hexagonal Na<sub>2</sub>AgAuTe<sub>2</sub> in P-6m2 / hybrid DFT (HSE06) / calculated band gap 0.0 eV
monoclinic CdB<sub>2</sub>O<sub>2</sub>(OH)<sub>4</sub> in C2/c / DFT (r2SCAN) / main component V<sub>zz</sub> of the EFG tensor at Cd -6.20 ×10²¹ V/m² / Cd-site field-gradient asymmetry parameter 0.44 / main component V<sub>zz</sub> of the EFG tensor at B 0.32 ×10²¹ V/m² / B-site field-gradient asymmetry parameter 0.24 / B quadrupolar coupling constant C<sub>Q</sub> (absolute value) 0.315 MHz / highest NQR transition frequency for B 0.159 MHz
Gd5Sb3 in P63/mcm / r2SCAN+rVV10 / volume per atom 28 Å³ per atom
tetragonal U<sub>3</sub>Si<sub>2</sub>C<sub>2</sub> in I4/mmm / DFT (r2SCAN) / ε′(633 nm) 3.5 / imaginary relative permittivity (2nk) at 633 nm 23
ZrTiTe4 in C2/m / r2SCAN+rVV10 / ε′(633 nm) 2.4 / imaginary relative permittivity (2nk) at 633 nm 7.2
tetragonal Ba<sub>2</sub>CuAg<sub>3</sub>Sb<sub>4</sub> in P-4m2, Sb-121 Moessbauer spectrometry / r2SCAN+rVV10 / average Mössbauer isomer shift (IS) referenced to InSb -0.24 mm/s
triclinic Hf<sub>2</sub>Mn<sub>17</sub> in P1 / DFT (r2SCAN) / D(E<sub>F</sub>) with spin-orbit interaction 0.59 per eV per atom / atomisation energy per atom including spin-orbit effects 3.48 eV/atom
orthorhombic Ca<sub>2</sub>Pt<sub>5</sub>Be<sub>4</sub> in Fmmm / DFT (r2SCAN) / interband part of Im ε(ω) at a photon energy of 3 eV 7.5 / interband part of Im ε(ω) at a photon energy of 5 eV 4.9
tetragonal Ca<sub>2</sub>AuSb in P4/mmm / r2SCAN+rVV10 / calculated band gap 0.0 eV
La6Ga2Al in Immm / DFT (r2SCAN) / density of states at the Fermi level 0.87 per eV per atom
hexagonal Mg<sub>3</sub>IrAl<sub>3</sub>Ge<sub>2</sub> in P-62m / DFT (r2SCAN) / minimum iridium–aluminum bond distance d<sub>min</sub> 2.56 angstrom / minimum aluminum–germanium bond distance d<sub>min</sub> 2.62 angstrom / minimum magnesium–iridium bond distance d<sub>min</sub> 2.70 angstrom
TmAu in Cmcm / DFT (r2SCAN) / minimum thulium–gold bond distance d<sub>min</sub> 2.93 angstrom